First-principles data

outward O diffusion at Ru(0001), the most weakly bound atom of an adsorbed layer of 10.5 O atoms/nm² (6 per cell), with the others left on the surface, from its most stable site 2.15 to 4.3 Å deep to that up to 2.15 Å deep / RPBE + harmonic transition-state theory on rescaled rev-vdW-DF2 geometries and vibrations (remark: not checked against measurements) / decimal logarithm of the rate constant k in reciprocal seconds at 200 °C 0.2 / decimal logarithm of the rate constant k in reciprocal seconds at 300 °C 2.5 / decimal logarithm of the rate constant k in reciprocal seconds at 400 °C 4.1